Simulation summary

According to HSE06 hybrid DFT, substitutional gold on the palladium site in L12 FePd3 [Pm-3m] (1 out of 24) has a density of states N(E) averaged over approximately E_F ± 0.4 eV of 0.366 states/eV per atom, a spin polarization ratio near the Fermi energy of -25.03 % and a highest spin moment of any atom of 3.836 μB. At the optB88-vdW level, TiTa2Ge3Si3 [C2] shows a density of states N(E) averaged over approximately E_F ± 0.4 eV of 0.288 states/eV per atom. According to DFT (PBEsol), Ba3CaMg [Cmcm] has a density of states N(E) averaged over approximately E_F ± 0.4 eV of 1.417 states/eV per atom. According to HSE06 hybrid DFT, substitutional indium on the silver site (next to 5 Ag and 7 Au) in Au7Ag5 [C2/m] (1 out of 15) (remark: doubtful) has a density of states N(E) averaged over approximately E_F ± 0.4 eV of 0.204 states/eV per atom. According to r2SCAN meta-GGA, Ni2Cu3Al5 [Cm] has a density of states N(E) averaged over approximately E_F ± 0.4 eV of 0.280 states/eV per atom. At the WC level, a neutral lanthanum interstitial in LaPdBi2 [C2/m] (32-atom supercell) shows a density of states N(E) averaged over approximately E_F ± 0.4 eV of 0.493 states/eV per atom. According to DFT (PBEsol), a neutral platinum monovacancy (site 4 of 4) in YSc2Pt9 [P4/mmm] (24-atom supercell) has a density of states N(E) averaged over approximately E_F ± 0.4 eV of 0.606 states/eV per atom. According to r2SCAN meta-GGA, a neutral platinum monovacancy in PtNiAgAl3 [P3m1] (24-atom supercell) has a density of states N(E) averaged over approximately E_F ± 0.4 eV of 0.348 states/eV per atom. According to r²SCAN+D3(BJ)-ATM, substitutional chlorine on the oxygen site in Zr3Al2O [P4132] (1 out of 4) has a density of states N(E) averaged over approximately E_F ± 0.4 eV of 0.427 states/eV per atom. At the DFT (PBEsol) level, parkerite-type Rh3Bi2Se2 shows a density of states N(E) averaged over approximately E_F ± 0.4 eV of 0.503 states/eV per atom, a G_H of 29.66 GPa, an aggregate Young's modulus Y (VRH) of 78.58 GPa and a Poisson's ratio (Hill) of 0.325. At the r2SCAN meta-GGA level, WPd12Sn3 [P4/mmm] shows a density of states N(E) averaged over approximately E_F ± 0.4 eV of 0.499 states/eV per atom. At the HSE06 hybrid DFT level, neutral antisite silicon on the palladium sublattice in Ca2Pd2Si [Fdd2] (30-atom supercell) shows a density of states N(E) averaged over approximately E_F ± 0.4 eV of 0.269 states/eV per atom. According to r²SCAN-L, Cr4PtRh11 [I4/mmm] has a density of states N(E) averaged over approximately E_F ± 0.4 eV of 1.081 states/eV per atom, a spin polarization ratio near the Fermi energy of 26.91 % and a highest spin moment of any atom of 2.358 μB. At the MS-B86bl level, Cd substituting for Al (site 1 of 2) in AgCu15Al4 [P4/mmm] (12.5% Cd) shows a density of states N(E) averaged over approximately E_F ± 0.4 eV of 0.291 states/eV per atom. At the r²SCAN+D3(BJ)-ATM level, YScRuAg [P4mm] shows a density of states N(E) averaged over approximately E_F ± 0.4 eV of 0.518 states/eV per atom. According to r2SCAN meta-GGA, LuPd2Si2 [I4/mmm] has a density of states N(E) averaged over approximately E_F ± 0.4 eV of 0.451 states/eV per atom.